Formula & System & Method & Remark & Result \\
\hline
reaction Ir(MeCp)(chd)* + O* → Ir(cyclo[C(CH2)CHCHCHCH])(chd)* + OH* on Ir(211) & chd: 1,3-cyclohexadiene & harmonic transition-state theory on rev-vdW-DF2 & this method missed its lab check on barriers & log10 of the forward rate constant in s⁻¹ (200 °C, per site at unit coverages) -9.9; log10 of the forward rate constant in s⁻¹ (300 °C, per site at unit coverages) -6.0; log10 of the forward rate constant in s⁻¹ (400 °C, per site at unit coverages) -3.2 \\
Ruddlesden-Popper-type Ba₄Zr₃O₁₀ & stress-free, space group Cmce, the ideal Ruddlesden-Popper cell's axes a ≤ b & PBEsol & its symmetry isn't settled & lattice constant a 4.182 Å; lattice constant b 4.182 Å; lattice constant c 29.983 Å; volume per formula unit 262.23 Å³ \\
vacuum-separated HfO₂ (101) slab containing 8 cation planes and constructed from the non-centrosymmetric orthorhombic structure (space group Pca2_1) & polar along c, each face carrying 1 NH₃ per 36 Å² surface cell & one-shot HSE06 on r2SCAN+rVV10 orbitals and geometries & not checked against measurements & energy of the crystal that it was cut from relative to the bulk monoclinic (P21/c) phase 71.9 meV per cation \\
Si(001)-(2×1) with H on the surrounding sites and one subsurface Ge atom right under the reaction site & reaction Cl* + H* → HCl(g) (recombinative desorption) at the two atoms of one dimer (Si-Cl and Si-H), slab model with a 2.36 nm² lateral cell & RPBE//r2SCAN+rVV10 & r2SCAN+rVV10 missed its lab check on barriers; no saddle was found & activation barrier 2.49 eV \\
single gas-phase pair of neutral Mo and W atoms & collision: head-on, energy: CM frame, electronic state: lowest found & scalar-relativistic r2SCAN & not checked against measurements; lacks spin-orbit coupling, which matters here & distance of closest approach (at 1 eV) 1.664 Å; distance of closest approach (at 3 eV) 1.615 Å; distance of closest approach (at 10 eV) 1.508 Å; distance of closest approach (at 30 eV) 1.357 Å; distance of closest approach (at 100 eV) 1.146 Å \\
reaction SiH₂I₂(g) + e⁻ → SiH₂I⁺(g) + I⁻(g) + e⁻ & - & PBE0-D3(BJ)//ωB97X-D3(BJ) & not checked against measurements & thermochemical threshold energy at 0 K 7.81 eV \\
Pb atom dissolved interstitially in amorphous Si₃N₄ & charge state 0, averaged over the lowest-energy site in each cell & r2SCAN+rVV10 on r2SCAN geometries & not checked against measurements; a learned potential made the glass; the guest binds to a flaw of the glass in some cells & solution energy (against bulk Pb) 1.39 eV; solution energy (against a free Pb atom) -1.71 eV \\
CO on Ge(100)-(2×1) with each dimer atom capped by a single Cl & adsorbed as the whole molecule, 0.78 per square nanometre & r2SCAN+rVV10 & - & shortest nonbonded distance from adsorbate C to surface Cl 3.52 Å; largest change in C-O bond length on adsorption 0.000 Å \\
bare Cu(111) surface relative to amorphous Al₂O₃ with 7.2 OH nm⁻² & initial uptake of trimethylaluminium after the inhibitor acetic acid (100 Pa; a layer with a one-molecule gap in each cell wherever it stays), P_prec = 10 Pa & transition-state theory on rev-vdW-DF2//r2SCAN+rVV10 (no better than guessing on published processes) & this method missed its lab check on sticking probabilities; first steps on ideal surfaces, not a film's selectivity; one patch of a glass that a learned potential made; the limits are for a further step that takes 1 s or no time; the slab has a lower form; this approach missed its lab check on selectivity; uptake on Al2O3 is rough; uptake on Cu(111) is rough & lower limit of log10 of the uptake rate on Cu(111) over that on Al2O3 (350 °C) -2.4; upper limit of log10 of the uptake rate on Cu(111) over that on Al2O3 (350 °C) 3.7 \\
Si(100)-(2×1) with coadsorbed OH and H (one pair per dimer, all OH along one edge of the dimer row) & band of the symmetric C-H stretch of CH2 bonded to C and N (the higher in wavenumber of 2 such; one mode per cell) at the reacting site after the step O-H* + Hf(NEtMe)4 → O-Hf(NEtMe)3* + HNEtMe, computational cell 1.2 nm² in area & rev-vdW-DF2 & the product may have lower forms & mean length of the stretching bonds 1.110 Å \\
diffusion of the interstitial C in bulk CsCl-type RuAl & - & PBEsol & not checked against measurements & migration barrier 1.73 eV \\
InGaZnO₄ in the amorphous phase & O atom (of a hydroxyl; neighbours Ga at 1.92 Å (which has 5 O), Zn at 1.98 Å (5 O); H at 0.983 Å; 0.98 Å from the defect) at interstitial H (charge -1; as a hydroxyl; nearest metals Ga at 2.4 Å, Ga at 2.4 Å, Zn at 2.6 Å, Zn at 3.1 Å and Zn at 3.1 Å) & LAK ΔSCF on r2SCAN geometries & a learned potential made the glass; metals trap two of the electrons, and in HSE06 such forms are almost never as stable as charge +1; includes a lasting rearrangement of the glass; without the cell's charged background, about 0.2 eV higher per unit of positive charge & core-level O 1s binding-energy shift (relative to its element's mean in the defect-free film) 0.42 eV \\